P63/mmc MoSe2(0001) covered by P63/mmc K3Sb(0001), coincidence cell 2 by r2SCAN+rVV10 -> work of separation 0.385 J/m², shortest interfacial contact distance 3.15 Å, dipole-induced potential shift at the interface -2.02 eV